DFT results

formula; space group; system; method; remark; result
Zn₃NiBa₂Si₂; P3m1, no. 156; -; SG4; -; DOS near EF (about ±0.2 eV) 0.525 states/eV per atom
YRu3AlSn; P63/mmc; +3.6% biaxial strain in the (0001) plane; DFT (r2SCAN); -; "lattice parameter a 5.783 angstrom; c lattice constant 7.871 angstrom; calculated density 7.834 g/cm^3; mean nearest-neighbor separation 2.707 angstrom; shortest center-to-vertex distance in the Y coordination polyhedron 3.339 angstrom; distance from Y to its farthest first-shell neighbor 3.498 angstrom"
Ag₃Mg; Pmmn, no. 59; -; DFT (r2SCAN); -; "optical reflectivity at a wavelength of 589 nm 89.48 %; imaginary part of the refractive index at 589 nm 4.418; imaginary part of the refractive index at 193 nm 1.354"
CmPt₂; Fd-3m, no. 227; +0.5% uniaxial strain along [111]; DFT (PBEsol); -; "DOS near EF (about ±0.2 eV) 0.503 states/eV per atom; maximum atom-resolved spin moment 6.692 μB; E_strained − E_unstrained 0.372 meV/atom; uniaxial stress σ (positive in tension) 1.244 GPa"
ordered AgGaSe₁.₅S₀.₅; Fmm2, no. 42; on the lattice of In2Ga2Se3S; DFT (r2SCAN); -; "mean nearest-neighbor separation 2.462 angstrom; ⟨dNN⟩ (Ag site, 10-fold coordination) 3.290 angstrom"
C₈H₆N₂O₂Te₄; P-1, no. 2; -; HSE06+D3(BJ); -; calculated VBM–CBM gap 0.00 eV
Ga₂AlN₂P; Imm2, no. 44; -; MS2; doubtful: it includes the strain energy of another functional's geometry; E_f -0.57 eV per atom
MoLi₄Cs₂O₆; P-3m1, no. 164; -; DFT (r2SCAN); -; hole conductivity effective mass (directional harmonic mean) 2.097 m0
ordered PdGe₁.₅Si₀.₅; Aem2, no. 39; -; PET-OMat-S (machine-learned potential); -; cell volume per atom 17.4 Å^3/atom
RhZrLiGe; F-43m, no. 216; -; hybrid DFT (HSE06); doubtful; electron effective mass 1.00 m0
RuNaO₃; R-3c, no. 167; -; mBEEF; not the ground state; magnetic moment per atom 0.44 Bohr magnetons per atom
C₆Cl₄S₄; P2₁/c, no. 14; +2.4% uniaxial strain along [001]; r²SCAN+D3(BJ); -; "distance from S to its farthest first-shell neighbor 1.759 angstrom; mean transverse strain ε_trans -1.228 %"
CaLaAu2Pb2; P-3m1; -; DFT-LDA; doubtful: it includes the strain energy of another functional's geometry; E_f -0.67 eV per atom
Ag3Cu3Sn2; Pmmm; -; DFT (r2SCAN); without LO-TO splitting; highest phonon wavenumber at q = 0 (without LO–TO splitting) 168 cm-1
ordered Ta₀.₂₅Nb₀.₇₅Ni₂; P3m1, no. 156; -0.5% biaxial strain in the (10-10) plane; PET-OMAD-S (machine-learned potential); -; cell volume per atom 12.5 Å^3/atom
TaLaSn₂O₆; R-3, no. 148; -; SevenNet-0 (machine-learned potential); without LO-TO splitting; highest phonon wavenumber at q = 0 (without LO–TO splitting) 675 cm-1